Formula, Space group, Theory, Remark, Calculated band gap [eV]
CsSn2MoF8, "P-1, No. 2", r2SCAN+U, -, 3.23
potassium hexabromorhenate, "C2/m, No. 12", hybrid DFT (HSE06), -, 2.65
GeSbS, C2/m, hybrid DFT (HSE06), -, 0.00
C10H8I3N2Sb, P-1, hybrid DFT (HSE06), -, 2.28
SrY4S5, C2/m, hybrid DFT (HSE06), -, 0.00
Cs2NaVS4, "P21/m, No. 11", hybrid DFT (HSE06), -, 2.64
DyAgSi, "P-62m, No. 189", hybrid DFT (HSE06), 4f levels left out, 0.00
Li2NpHfO6, "P21/c, No. 14", hybrid DFT (HSE06), -, 3.94
cobalt dioxide, "C2/m, No. 12", hybrid DFT (HSE06), -, 2.17
NaHgF3, "P213, No. 198", hybrid DFT (HSE06), -, 3.20
U3Cu3Sb4, "I-43d, No. 220", hybrid DFT (HSE06), -, 0.35
RbPtBi, "C2/m, No. 12", hybrid DFT (HSE06), -, 0.00